DFT results

RPA@PBEsol//r²SCAN+rVV10 run on SiCl4 adsorbed on GaN(0001), with OH on three in four of the top Ga atoms and H2O on the rest, coverage 0.95 per nm², intact (remark: not checked against measurements; partly dissociated, with a bond stretched by over 18%; the slab has an unscreened polarization field; the surface is metastable, as it has a lower form; at best metastable, as a reacted form is lower in r2SCAN+rVV10; a bond of the surface opens) finished: adsorption energy (negative if bound) = -0.27 eV
ωB97M-V//ωB97X-D3(BJ) run on gaseous HfCpMe2⁻, singlet, anion of: (cyclopentadienyl)dimethylhafnium finished: electronic energy of the triplet relative to the singlet = 0.31 eV
PBEsol run on r-TiO2 (rutile phase), (110) film at +3% biaxial strain, space group Ima2, the ideal rutile cell's axes a ≤ b, single domain at 0 K and fixed strain (remark: the same calculation in r2SCAN+rVV10 missed its lab check; the cell is polar, so this may be a frozen ferroelectric's response; undoped rutile TiO2 comes out much too soft) finished: lowest principal static permittivity = 109, middle principal static permittivity = 141, highest principal static permittivity = 372
PBE0-D3(BJ) run on the gas-phase reaction Zn(vinyl)Cl → ZnHCl + C2H2 finished: magnitude of the transition state's imaginary frequency = 791 cm-1, C-H distance in the transition state (breaking bond) = 1.794 Å, Zn-C distance in the transition state (breaking bond) = 2.053 Å, Zn-H distance in the transition state (forming bond) = 1.613 Å
r²SCAN+rVV10 run on Si(111) slab with a single H atom adsorbed on every top-layer atom, band of the rock of CH3 bonded to Si (mixed with the antisymmetric Si-C stretch of CH3 bonded to Si; the 3rd highest in wavenumber of 3 such; 3 modes per cell) at the reacting site after the step Si-H* + SiMe3(NMe2) → Si-SiMe3* + HNMe2, 1.2 nm² per periodic cell (remark: the product may have lower forms) finished: share of the named motion in the band = 66 %
RPBE//rev-vdW-DF2 run on the reaction Ti(CH3C(CH2)CH3)(CH3)Cl2* → Ti(CH3)Cl2* + CH3C(CH2)CH3* on Al-terminated Al3Ti(110) (remark: this method puts whole depositions too far uphill) finished: reaction energy (each species adsorbed separately) = -0.32 eV
optB88-vdW//rev-vdW-DF2 run on reaction Ta((CH3)3CN)(N(CH3)2)3* → Ta((CH3)3CN)(N(CH3)2)2* + N(CH3)2* on N-terminated ε-TaN(10-11) (remark: the same calculation in rev-vdW-DF2 missed its lab check) finished: activation barrier from the adsorbed reactant = 0.04 eV, energy of the transition state relative to the gas-phase reactant = -4.27 eV
r²SCAN run on Ta at a (11-22)[1-100] STGB in hcp Ru, dopant on Ru site, 4.23 dopant atoms/nm² finished: shortest Ta-Ru distance = 2.62 Å, Bader charge of the Ta solute = 1.40 e, expansion normal to the boundary, relative to the clean one = 0.08 Å
r²SCAN run on amorphous Ga-Zn-O with Ga:Zn = 1:2, Zn atom (bonded to 4 O; 2.94 Å from the defect) at an O vacancy holding one H (charge -1; as H on metal; the missing O was bonded to 1 Ga and 3 Zn; nearest metals Zn at 1.5 Å, Zn at 1.6 Å, Zn at 1.8 Å, Zn at 2.0 Å and Zn at 3.3 Å) (remark: not checked against measurements; a learned potential made the glass; metals trap two of the electrons, and in HSE06 such forms are almost never as stable as charge +1; without the cell's charged background, about 0.2 eV higher per unit of positive charge; with the core hole its sign may differ) finished: initial-state Zn 1s binding-energy shift (relative to its element's mean in the defect-free film) = 0.10 eV, initial-state Zn 1s binding-energy shift (relative to the same atom without the defect) = 0.24 eV
r²SCAN ΔSCF on r²SCAN+rVV10 geometries run on hydroxylated monoclinic HfO2(-111), with 2.3 terminal OH and 2.3 bridging OH per nm², C atom (bonded to O and Ru; one of 3 alike) of intact adsorbed tricarbonyl(1,3-cyclohexadiene)ruthenium, coverage 0.76 per nm² (remark: not checked against measurements; less sure, as electrons probably drifted into a level that the hole pulls down) finished: core-level C 1s binding-energy shift (relative to C bonded to O and Ru in gaseous Ru(chd)(CO)3) = -0.20 eV, final-state (screening) part of the C 1s shift (relative to C bonded to O and Ru in gaseous Ru(chd)(CO)3) = -1.20 eV
PBE0-D3(BJ)/SMD//B3LYP-D4 run on Ge–O bond cleavage in Ge(OH)3-OH by HF with H3O⁺ in aqueous solution, associative reaction path, 1 M etchant as a preformed complex, 3 added explicit waters (remark: this method missed its lab check; in ωB97M-V/SMD it lies below a neighboring minimum, so is no barrier from that side) finished: Gibbs energy of the second transition state relative to the separated reactants (H transfer, 25 °C) = 14.3 kJ/mol
PBEsol run on Mo (space group Im-3m), (855) surface, unreconstructed, vicinal to (211) (remark: not checked against measurements) finished: work function = 4.1 eV [measured: Mo (Im-3m): work function = 4.5 eV (polycrystal, Kelvin probe)]
r²SCAN+rVV10 run on tetragonal-phase (P4mm) KNbO3(001) with VO2-terminated SrVO3(001) top and bottom contacts shorted together, thickness 17 cation planes, terminated by KO, SrVO3 in the cubic perovskite structure strained to match the ferroelectric, abrupt junctions, single-domain state (remark: not checked against measurements; carriers spilled into the film in r2SCAN+rVV10, so barriers and fields reflect a pinned band edge, not the interface) finished: out-of-plane zero-field polarization of the structure in the film's middle = 35.6 μC/cm²
HSE06 run on β-gallium(III) oxide (space group C2/m, monoclinic), N_O defect, oxygen site having 3 gallium neighbours, mean distance 1.87 Å, excess of spin-up over spin-down worth 1 μB at charge 0 and 0 μB at charge -1, charge -1 relaxed to a metastable form finished: transition level above valence band (0/-1) = 2.96 eV, transition level below conduction band (0/-1) = 1.25 eV [measured: Ga2O3 (β, C2/m): defect level above the valence band = 0.165 eV (film, for N, acceptor)]
PBEsol ΔSCF on r²SCAN+rVV10 geometries run on pristine TiN(100), surface Ti atom (bonded to 5 N, and to O of the adsorbate; 0.1 Å below the adsorbate-free surface's top heavy atom; one of 3 alike) beside intact adsorbed tricarbonyl(1,3-cyclohexadiene)ruthenium, at a coverage of 0.86/nm² (remark: its lab check passed, but had no case like this; its calibration, in a metal, may not carry over) finished: core-level Ti 2p3/2 binding energy (from the Fermi level, calibrated to one measured line) = 454.90 eV
B2GP-PLYP-D3(BJ)//ωB97X-D3(BJ) run on gaseous SiEt3, name: triethylsilicon finished: adiabatic electron affinity = 0.91 eV
optB88-vdW//r²SCAN+rVV10 run on bare W(110) surface, reaction [I]* + Hf(NMe2)4 → NMe2* + [I]Hf(NMe2)3 (Hf(NMe2)4 = tetrakis(dimethylamido)hafnium) at a full inhibitor layer of iodoethane (bound by EtI → C2H4* + I* + ½ H2; 2.7 per nm²), in-plane cell area 1.48 nm² (remark: not checked against measurements; the separated products may be too high) finished: reaction energy (from the separated reactants to the separated products) = 0.64 eV
optB88-vdW//rev-vdW-DF2 run on elementary step SiH2OH* → SiHOH* + H* on Si-terminated MoSi2(10-11) (hexagonal phase) (remark: the same calculation in rev-vdW-DF2 missed its lab check; the surface itself rearranges; no saddle was found on the path) finished: energy of the proposed path's top above the adsorbed reactant = 0.16 eV
B2GP-PLYP-D3(BJ)//ωB97X-D3(BJ) run on gaseous InMe(SMe), name: (methanethiolato)(methyl)indium (remark: not checked against measurements) finished: vertical ionization energy = 7.18 eV, adiabatic ionization energy = 6.29 eV, vertical electron affinity = 1.36 eV, adiabatic electron affinity = 1.84 eV, anion vertical detachment energy = 2.09 eV
rev-vdW-DF2 run on atomic N adlayer on Rh(211), slab cell with a surface area of 1.07 nm² (remark: the surface itself rearranges; at best metastable in rev-vdW-DF2) finished: work function (16.9 per nm²) = 6.09 eV, mean Bader charge per adsorbate (16.9 per nm²) = -0.68 e
HSE06 run on 4H-silicon carbide, B_i defect (remark: a lower state may be missing; this method missed its lab check on levels) finished: zero phonon line (electron capture at charge +2) = 1.69 eV, relaxation energy (electron capture at charge +2) = 0.46 eV, mean phonon energy (electron capture at charge +2) = 73 meV, lower bound on the Huang Rhys factor (electron capture at charge +2) = 6.3, classical barrier to nonradiative capture (electron capture at charge +2) = 0.84 eV, emission peak if radiative (electron capture at charge +2) = 1.24 eV
r²SCAN+rVV10 run on h-BN-like AlN with 16.7% Lu substitution on the cation sublattice, layers constrained to be planar, in-plane lattice fixed to that of wurtzite (0001) at -2% biaxial strain, one Al40Lu8N48 special quasirandom structure finished: effective coordination number of Al = 3.2, mean bond length of Al = 1.789 Å, effective coordination number of Lu = 4.2, mean bond length of Lu = 2.090 Å, effective coordination number of N = 3.0, mean bond length of N = 1.806 Å
r²SCAN+rVV10 run on clean strained-Si (001) surface (2×1, −1.5% in-plane strain), reaction Te (adatom) + Si (top layer) → Te (top layer) + Si (adatom) (an adatom's exchange into the top layer), in-plane supercell area 2.29 nm² (remark: not checked against measurements) finished: reaction energy = 0.80 eV
HISS run on near-interfacial O_i defect in an a-Al2O3/a-InGaZnO4 stack, 1.5 Å inside a-InGaZnO4 from interface 1, coordinated by 1 O (q = +2) or by 1 Al and 1 Ga (q = -2) (remark: one site in one model; includes a wider rearrangement of the stack; not converged with the cell's size; the same calculation in HSE06 missed its lab check) finished: effective correlation energy U (charge +1) = 1.17 eV
r²SCAN with HSE06 band edges run on ceria (cerium dioxide), As_i defect (remark: a lower state may be missing; a further charge may be stable) finished: highest stable charge = 5 e, lowest stable charge = 1 e
r²SCAN+rVV10 run on (101)-oriented alpha-cristobalite SiO2 with a surface concentration of 4.9 NH2/nm2, reaction N-H* + SiCl4 → N-SiCl3* + HCl (first ligand exchange), A_cell = 1.63 nm² (remark: the surface is metastable, as it has a lower form) finished: length of the new Si-N bond in the product = 1.67 Å
rev-vdW-DF2 run on cyclo[CCCHCHCHCH] on the Si termination of tetragonal WSi2(112) finished: net Bader charge on the adsorbate = -1.30 e, work function change on adsorption (one adsorbate per 1.24 nm²) = -0.40 eV, highest harmonic wavenumber of the adsorbate = 3093 cm-1
binary-encounter-Bethe (BEB) theory on Hartree-Fock orbitals with an ωB97M-V threshold run on gaseous Nb(NH2)4, name: tetraamidoniobium (remark: not checked against measurements; Hartree-Fock's electronic state may differ from DFT's) finished: total electron-impact ionization cross section at 8 eV = 0.226 Å², total electron-impact ionization cross section at 10 eV = 0.491 Å², total electron-impact ionization cross section at 12 eV = 1.35 Å², total electron-impact ionization cross section at 15 eV = 2.98 Å², total electron-impact ionization cross section at 20 eV = 6.22 Å², total electron-impact ionization cross section at 30 eV = 10.7 Å²
G0W0@r²SCAN + r²SCAN relaxation energies run on orthorhombic HZO (space group Cmmm, orthorhombic), P_i defect (remark: a lower state may be missing; a charge may not be stable; the host's gap may be too narrow; the carriers probably lie mostly on the host's atoms; not converged with the cell's size; not checked against measurements) finished: transition level above valence band (-3/-4) = 4.90 eV, transition level above valence band (-4/-5) = 4.99 eV
r²SCAN+rVV10 run on InF3 surface with (01-12) orientation, reaction In(HCOO)3* → In vacancy + In(HCOO)3(g) at a top In atom (originally bonded to 6 F), 1.17 nm² slab cell (remark: not checked against measurements; a state may be metastable) finished: desorption energy of the etch product = 4.26 eV
PBEsol run on orthorhombic titanium disilicide (space group Fddd, orthorhombic), antisite mixing between the sublattices, long-range order parameter S = 0.89, with 1 fully ordered and 0 fully disordered finished: density of states at the Fermi level = 0.44 states/(eV atom), energy above the perfect crystal = 0.109 eV/atom
ωB97M-V//ωB97X-D3(BJ) run on gaseous MoO2Cl(NH2), name: amidochlorodioxomolybdenum (remark: a structure keeps a stray imaginary mode) finished: Mo 4d share of the extra electron's orbital in the relaxed anion = 63 %, O 2p share of the extra electron's orbital in the relaxed anion = 18 %, Cl 3p share of the extra electron's orbital in the relaxed anion = 8 %, share of the extra electron's orbital in the relaxed anion that lies outside the free atoms' occupied shells = 5 %, root-mean-square radius of the extra electron's orbital in the relaxed anion = 1.6 Å